Simulation summary

When a single thallium impurity atom in tungsten [Im-3m] is calculated with DFT (r2SCAN), the heat of solution of Tl on W's site is 3.45 eV, the heat of solution of Tl on W's site at saturation is 3.45 eV, the change of volume by one atom of Tl on W's site is 4.8 Å³ and the binding energy of Tl on W's site with a vacancy is 1.10 eV.